Calculated properties

With RPBE, we obtain for a 5-atom Sn cluster on bare TiC(100) (unreacted with the surface) (remark: the same calculation in r2SCAN+rVV10 missed its lab check; a larger cell may hold a lower, longer shape) an energy of the heaped or upright form relative to the flat-lying form of 0.94 eV.
With RPBE//r2SCAN+rVV10, we obtain for the ligand transfer F* + AlCl(CH3)2 → Cl* + AlF(CH3)2, which hands Cl to a top Mg atom (originally bonded to 5 F) on MgF2(110) (1.58 nm² cell) (remark: not checked against measurements; the ligand ends on another atom) a reaction energy from the most stable bound state found to the separated products of 1.18 eV.
Calculations on a shorted FeCAP made of (111)-oriented Pca21 HfO2 and Ru(0001) electrodes (6 cation planes thick, hcp Ru strained to fit the film, abrupt single-domain model, polarization counted from cubic fluorite, with 1 O removed for each outermost cation at its top interface, polarized toward the top interface, at the interface that the polarization points away from) with r2SCAN+rVV10 (remark: not checked against measurements) yield an areal density of O(film)–Ru(electrode) contacts of 11.1 per nm², a shortest O(film)–Ru(electrode) distance of 1.99 Å, an average O(film)–Ru(electrode) contact distance of 2.22 Å, an areal density of Hf(film)–Ru(electrode) contacts of 33.4 per nm², a shortest Hf(film)–Ru(electrode) distance of 2.94 Å and an average Hf(film)–Ru(electrode) contact distance of 3.43 Å.
Calculations on the etch step (*P)2(*PCl)GaCl → the surface without it + GaCl(g) (GaCl leaving; once the site has reacted with 1 Cl2) on pristine GaP(110) surface (1.25 nm² cell) with RPBE//r2SCAN+rVV10 (remark: not checked against measurements) yield an overall reaction energy to the desorbed products of 1.81 eV and an E_des of the gaseous product of 0.55 eV.
Calculations on a vacancy of Ge next to interstitial O in diamond-cubic Ge (space group Fd-3m) (net spin 0 μB at charge 0 and 1 μB at charge -1) with DD-r2SCAN yield a ΔQ (0/-1) of 2.38 amu^½ Å and a largest atomic displacement between the 0 and -1 charge states of 0.11 Å.
With r²SCAN, we obtain for an O vacancy near the a-Al2O3/ZnO(11-20) interface (2.3 Å into the ZnO from interface 1, at a site bonded to 4 Zn) (remark: one site in one model; shallow levels aren't counted) a stable charge state at the VBM of ZnO of 2 e and a stable charge state for the Fermi level at the ZnO conduction band minimum of 0.00 e.
Calculations on the reaction H2O(g) → OH* + H* (dissociative adsorption) at two neighbouring top atoms (bare Si and bare Si) on otherwise H-covered 4H-SiC(0001) (0.98 nm² cell) with r2SCAN+rVV10 (remark: not checked against measurements; its electronic state is in doubt) yield a reaction energy ΔE, separated reactants → product of -4.16 eV.
Calculations on the etch step (*Si)2(*SiF)SiF + HF(g) → (*Si)2SiF2 + *SiHF (HF breaking the Si-Si dimer bond) on Si(100)-(2×1) slab fully F-capped at the dimers, one F per dimer atom (1.18 nm² cell) with r2SCAN+rVV10 yield a ZPE correction to the activation energy from the adsorbed state of -0.07 eV.
With r²SCAN, we obtain for diffusion of interstitial Zn in ZrB2 (space group #191) a q_Bader(Zn) at the transition state of -0.09 e, a magnetic moment of Zn at the transition state of 0 μ_B, a relaxation volume ΔV_rel at the transition state of 19.1 Å3, a closest Zn-B contact in the saddle-point configuration of 1.98 Å and a closest Zn-Zr contact in the saddle-point configuration of 2.20 Å.
Calculations on the aqueous cleavage of the Hf-O bond of Hf(OH)3-OHf(OH)3 (a cluster model of HfO2) by H3PO4 (2 further explicit waters, etchant at 1 mol/L, a path on which the metal first binds the new group) with LC-ωPBE-D3(BJ)/SMD//B3LYP-D4 (remark: this method missed its lab check; the metal has fewer neighbors than in many solids, so may react far more easily than its film; the metal may hold too few waters; ωB97M-V's barriers on metals are below measured ones; forms with a further bridge, which can be much lower, were left out) yield a ΔG‡ at 25 °C (maximum rise in G from the reactants or any prior minimum) of 50.5 kJ/mol and a log10 of the per-bond transition state theory rate in s⁻¹ at 25 °C in 1 M etchant of 3.9.
With harmonic transition-state theory on RPBE//rev-vdW-DF2, we obtain for the reaction Co(acac)2* → Co(CH3C(O)CHC(CH2)O)(acac)* + H* on Al/Co-terminated CoAl(110) (acac: acetylacetonate) (remark: the program warned about an electronic state; the reactant is unbound in this method, so this means little) a log10 of the forward rate constant in s⁻¹ at 200 °C of 7.8, a log10 of the forward rate constant in s⁻¹ at 300 °C of 8.7 and a log10 of the forward rate constant in s⁻¹ at 400 °C of 9.4.
Calculations on an ordered monolayer of the phosphonic acid C10H6F17O3P (R-PO(OH)2 → RPO3H* + ½ H2, R = 1H,1H,2H,2H-perfluorodecyl) on clean Al(111) single-crystal surface (3.63 molecules per nm², 1 per cell) with rev-vdW-DF2 (remark: this kind of calculation missed its lab check; such changes were mostly too negative; a thicker slab binds a little more weakly) yield a work function shift ΔΦ on coating of 0.50 eV.
Calculations on diffusion of the N vacancy along the Σ13 (510)[001] symmetric tilt grain boundary in rock-salt TiN with r²SCAN (remark: not checked against measurements) yield a migration barrier Em, [001] direction of 1.63 eV, a migration barrier Em, [1-50] direction of 3.07 eV, a lowest activation energy for migration along the boundary minus that in the bulk of -2.15 eV and a migration barrier in the easiest direction minus the bulk's, plus the segregation energy of -2.24 eV.
With PW6B95-D3(BJ)//ωB97X-D3(BJ), we obtain for the gas-phase protolysis MoO2(acac)2 + HCl → MoO2(acac)Cl + Hacac (Hacac: acetylacetone (enol), acac: acetylacetonate) (remark: the same calculation in ωB97M-V missed its lab check on activation energies) a ΔH‡(298 K) relative to separated reactants on the singlet surface of 31.9 kJ/mol.
With DD-PBE0 on HSE06 geometries, we obtain for Rh_i in α-Al2O3 (charge +2, spin 1/2, about Ci symmetry, nucleus: Rh with 6 O at 2.01 to 2.16 Å and 2 Al at 2.27 to 2.28 Å, part of the defect and with the most spin) (remark: transition-metal guests' couplings missed their lab check; the orbital term is left out, and may be large) an A_iso(¹⁰³Rh) of 50.1 MHz and an anisotropic ¹⁰³Rh hyperfine constant b (A∥ = a + 2b) of -25.1 MHz.
With HSE06 on r2SCAN+rVV10 geometries, we obtain for the antipolar Pbca phase of ZrO2 with Be substituted on 3.12% of the cation sites and 1.56% of the O sites vacant for charge compensation (clamped to the polar phase's (111) plane at +2% biaxial strain, in its own lowest orientation, one quasi-random Zr31BeO63 cell) (remark: not checked against measurements) a highest occupied level relative to that of the polar Pca2_1 film, aligned at the anions of -0.06 eV and a CBM position referenced to the CBM of the polar Pca21 film, using anion alignment of -0.11 eV.
Calculations on the band of the antisymmetric deformation of CH3 bonded to C (4 modes per cell) at the reacting site after the step O-SiMe3* + AlMe2(OiPr) → O-AlMe(OiPr)* + SiMe4 (earlier: SiMe3(NMe2) binds at O-H and loses NMe2 as HNMe2) on SiO2(101) (α-cristobalite, 4.9 single silanols/nm²) (1.6 nm² cell) with rev-vdW-DF2 (remark: such values missed their lab check in r2SCAN+rVV10; the product may have lower forms) yield a mean harmonic wavenumber weighted by IR intensity of 1438 cm-1.
Calculations on Co_In in Al3InP4 (space group #215) (an ordered alloy) with HSE06 (remark: less sure for a partly filled d or f shell; a charge may not be stable; the host's gap may be too narrow; this method missed its lab check) yield a (0/1+) charge transition level above the VBM of 0.06 eV and a (0/1+) charge transition level below the CBM of 2.34 eV.
With HSE06, we obtain for the (Cu_Zn–Sn_Zn) defect complex in ZnO (charge +2, spin 1/2, about C1 symmetry, nucleus: O with 1 Sn at 1.95 Å, 2 Zn at 2.04 Å and 1 Cu at 2.30 Å, 2.3 Å from the atom with the most spin) a ¹⁷O A-tensor eigenvalue of smallest magnitude of 1.37 MHz, a principal component of A(¹⁷O) with the second-largest magnitude of 2.84 MHz, a largest-magnitude principal value of the ¹⁷O hyperfine tensor of 3.61 MHz and a core spin-polarisation contribution to A_iso(¹⁷O) of 0.16 MHz.
With HSE06 on r2SCAN geometries, we obtain for an ordered alloy with B substituting for 1 of 8 In atoms in InP (space group #216) (neutral In7BP8 cell of symmetry F-43m, in tension along [111], other stresses relaxed) (remark: the structure may change to another form before the highest stress; on a coarse k-mesh that may miss the band edges) a HOMO–LUMO gap at the maximum r2SCAN stress (zero if the dopant introduces carriers) of 0.00 eV.
Calculations on a free-standing wurtzite (P6_3mc) GaN(10-10) slab with 6 cation layers (2×1 cell, bare, doped with 1 Al for Ga per 33 Å² cell, dopants in the second cation layer) with LDA on r2SCAN+rVV10 geometries (remark: not checked against measurements) yield a solution energy (taking up wurtzite AlN and giving off wurtzite GaN) of 0.062 eV per Al and a dopant-induced shift in the vacuum-level step ΔE_vac (dopant side minus far side) of -0.02 eV.
With r2SCAN+rVV10, we obtain for the removal of one surface atom as H2O(g) on initially bare monoclinic WO3 (001) surface at a HCl coverage of 1.8 nm⁻² (1.08 nm² cell) (remark: not checked against measurements; an upper bound) an E_rem, lowest value among the sites found, any ligands sourced from the surface of 1.42 eV.
Calculations on the reaction Ni(dmap)2* → Ni(CH3N(CH3)CH2C(CH3)O)(dmap)* + H* on Ni/Si-terminated NiSi(111) precovered with 2.6 H per nm² (1.54 nm² cell, dmap: 1-dimethylamino-2-propoxide) with rev-vdW-DF2 (remark: the layer rearranges into a higher form than its reference, and a lower one may exist) yield a length of the breaking C-H bond in the transition state of 1.61 Å, a rigid-slab imaginary frequency at the first-order saddle point, given as a positive number of 818 cm-1, a transition-state net Bader charge of the adsorbate of -1.89 e and a ZPE(TS) − ZPE(reactant state) of -0.19 eV.
Calculations on I loss from NbI5* to give NbI4* and I* on the Si-terminated (10-12) facet of NbSi2 already carrying 7.8 Cl adatoms per nm² (1.53 nm² cell) with harmonic transition-state theory on RPBE//rev-vdW-DF2 (remark: the surface itself rearranges; the layer rearranges into a lower form than its reference; an adsorbed state may be short-lived; it may split as it lands; the layer has a lower arrangement that the search missed; counts from the reactant's rearranged layer; the top may be too high, as its layer is in a higher form than the reactant's; no saddle, as the path falls straight to the products; may be too fast, as any rise to the separated fragments isn't counted; the reactant is unbound in this method, so this means little) yield a log10 of the forward rate constant in s⁻¹ at 200 °C of 8.7, a log10 of the forward rate constant in s⁻¹ at 300 °C of 9.4 and a log10 of the forward rate constant in s⁻¹ at 400 °C of 9.9.
Calculations on a regular Hf–O bond near the interface of orthorhombic-phase Hf0.5Zr0.5O2(100) on amorphous Al2O3 (0.0 Å into the amorphous Al2O3 from interface 1, total charge 0, reaction: among the atoms of Hf-O + H2, a step that breaks Hf-O and H-H and forms Zr-H, Al-H and O-H) with r²SCAN (remark: one path at one site in one model; a more direct path may be much lower; more than one step, with one saddle converged; not checked against measurements) yield an apparent reaction barrier measured from the isolated neutral site and gaseous H2 of 2.27 eV.
With r2SCAN on r2SCAN+rVV10 geometries, we obtain for reacted HBr (split into Br (on Hf) and H (on O)) on hydroxylated monoclinic HfO2(001), with 7.6 bridging OH per nm² (coverage 0.95 per nm²) (remark: other products may be lower) an adsorbate-induced vacuum level shift relative to the adsorbate-free surface of 0.26 eV.
Calculations on interstitial H in zinc-blende GaSb (space group F-43m) (charge +1, no free-carrier scattering, 1e20 defects/cm³) with PBEsol (partly with r2SCAN force constants) + T-matrix and Boltzmann transport (remark: the same calculation in r2SCAN missed its lab check on dopants that give free carriers; the defect's scattering is probably a little low; the host's gap nearly or wholly closes in this functional; rough, as an atom is too loosely held to be harmonic) yield a lattice thermal conductivity κL at 300 K for a boundary mean free path of 20 nm of 3.49 W/mK, a lattice thermal conductivity κL at 300 K for a boundary mean free path of 100 nm of 6.80 W/mK and a lattice thermal conductivity κL at 300 K for a boundary mean free path of 1000 nm of 11.9 W/mK.
Calculations on F on O's site next to a vacancy of Hf in HfSiO4 (space group I41/amd) (charge -1, atom: F with 1 Si at 1.62 Å and 1 Hf at 2.43 Å, part of the defect) with HSE06 ΔSCF on r2SCAN geometries (remark: such values missed their lab check, which had only other elements) yield a F 1s core-level binding energy shift relative to substitutional F on the O site in charge state +1 of -1.79 eV.
With HSE06, we obtain for W_i in GaAs (charge +3, spin 3/2, about Td symmetry, nucleus: W with 4 Ga at 2.69 to 2.70 Å and 6 As at 2.80 to 2.81 Å, part of the defect and with the most spin) (remark: transition-metal guests' couplings missed their lab check; much of the isotropic part may be the PAW potential's error; the PAW potential made test molecules' isotropic parts too large; the orbital term is left out, and may be large; the isotropic part lacks core polarization; in a test radical the isotropic part was over 25% off the all-electron value) a ¹⁸³W hyperfine tensor principal value of smallest magnitude of -70.2 MHz, a tungsten-183 principal hyperfine parameter (middle by magnitude) of -70.2 MHz and a largest-magnitude principal value of the ¹⁸³W hyperfine tensor of -70.2 MHz.
Calculations on a Ga atom (neighbours O at 1.87, 1.89, 1.90, 1.91 and 2.34 Å; nearest metal Ga at 2.86 Å) in amorphous InGaO_x (In/Ga = 1/2) (defect-free, quenched sample 5) with r²SCAN (remark: not checked against measurements; a learned potential made the glass) yield a Ga 1s XPS binding energy shift (initial-state approximation) referenced to the mean of all Ga sites in the defect-free film of 0.15 eV.
Calculations on the transition state for hydrogen diffusion into stepped ruthenium(10-15) (the most weakly bound atom of an adsorbed layer of 9.9 H atoms/nm² (10 per cell), with the others left on the surface, between its most stable site on the surface and that up to 2.15 Å deep) with rev-vdW-DF2 yield a greatest distance moved by a host atom under the combined influence of the cell's H atoms of 0.14 Å and a host-lattice strain energy per cell due to all H atoms of 0.48 eV.
Calculations on a surface Ga atom (bonded to 3 N, and to O of the adsorbate; 0.1 Å below the adsorbate-free surface's top heavy atom) beside intact adsorbed hexafluoroacetylacetone (enol) on pristine GaN(10-10) (coverage 1.01 per nm²) with PBEsol ΔSCF on r2SCAN+rVV10 geometries (remark: its lab check passed, but had no case like this; its calibration, in a metal, may not carry over; at best metastable, as a reacted form is lower) yield a BE(Ga 2p3/2) relative to E_vac of the surface prior to adsorption (single-line experimental calibration) of 1121.90 eV.